Computed values

ScAl2BP4 (Imm2)
functional: PBEsol
formation enthalpy: -0.2 eV/atom

C4H7BrClNS2 (Cc, #9)
functional: HSE06
formation enthalpy: -0.1 eV/atom

Bi4 P1 Sc5 (Immm, #71)
functional: PBEsol
formation enthalpy: -0.8 eV/atom

C1 Ge3 Si2 Sn2 (Cmm2, #35)
functional: revTPSS
remark: doubtful: it includes the strain energy of another functional's geometry
formation enthalpy: 0.3 eV/atom

Ag2 Nb1 O4 Tl1 (I-42m, #121)
functional: HSE06
formation enthalpy: -1.4 eV/atom

Ge1 Mg2 Si1 Sr2 (Ima2, #46)
functional: TM
remark: doubtful: it includes the strain energy of another functional's geometry
formation enthalpy: -0.5 eV/atom

VWAs2 (Pmc21)
functional: optB86b-vdW
remark: doubtful: it includes the strain energy of another functional's geometry
formation enthalpy: -0.2 eV/atom

Mg5 Se4 Sn1 Te2 (Pmm2, #25)
functional: LDA
remark: doubtful: it includes the strain energy of another functional's geometry
formation enthalpy: -0.8 eV/atom

Hg1 Se1 Te4 Zn4 (Cm, #8)
functional: vdW-DF-cx
remark: doubtful: it includes the strain energy of another functional's geometry
formation enthalpy: -0.3 eV/atom

Au3 Ni1 Sn3 (R-3, #148)
functional: PBEsol
formation enthalpy: -0.1 eV/atom

Ag1 Cu4 Ni1 Sn2 (Pmm2, #25)
functional: PET-OMat-S (machine-learned potential)
formation enthalpy: 0.0 eV/atom

Co1 Ge8 Ni1 Pd2 (C2, #5)
functional: PET-OMat-S (machine-learned potential)
formation enthalpy: -0.2 eV/atom

Zr2InTe4 (P2/m)
functional: optB88-vdW
remark: doubtful: it includes the strain energy of another functional's geometry
formation enthalpy: -0.8 eV/atom

Bi1 Mg2 O6 Sb1 (R-3, #148)
functional: MS2
remark: doubtful: it includes the strain energy of another functional's geometry
formation enthalpy: -2.0 eV/atom

CrCo3 (I4/mmm)
functional: PBEsol
remark: doubtful
formation enthalpy: 0.0 eV/atom

MgNbFeAl (F-43m)
functional: r2SCAN
formation enthalpy: 0.0 eV/atom

Ba8Cu3Au3Zn2 (P1)
functional: r2SCAN
formation enthalpy: -0.3 eV/atom

CaTeF6 (C2/m)
functional: PBEsol
formation enthalpy: -2.7 eV/atom

Ca2HfSe4 (I4/mmm)
functional: PBEsol
formation enthalpy: -1.4 eV/atom

Co3 Mn1 Ru2 (C2/m, #12)
functional: HSE06
remark: doubtful: it includes the strain energy of another functional's geometry
formation enthalpy: 0.2 eV/atom

F6 Os1 Pb1 (R-3m, #166)
functional: SCAN+rVV10
remark: doubtful: it includes the strain energy of another functional's geometry
formation enthalpy: -2.0 eV/atom

Pt2 Si2 Zr1 (I4/mmm, #139)
functional: MS1
formation enthalpy: -0.8 eV/atom

Ag1 H3 K1 (I4/mmm, #139)
functional: WC
formation enthalpy: 0.0 eV/atom

Nb4MoGa (P4/mcc)
functional: LDA
remark: doubtful: it includes the strain energy of another functional's geometry
formation enthalpy: 0.1 eV/atom